Calculated properties

As2OSeS (#12); HSE06+D3; hole mass (harmonic mean over directions): 0.595 m_e
CaPdAuGa2 (P4/nmm), (100) surface, 4.2 Å film; r²SCAN (remark: doubtful); density of states within about 0.2 eV of the Fermi level: 0.316 states/eV per atom
FrK2NbO4 (100) surface (#121), 13.0 Å thick film; HSE06; electron affinity: 1.92 eV
MgNiN (110) surface (#123), 8.8 Å thick film; GGA-PBEsol; surface energy: 0.86 J/m²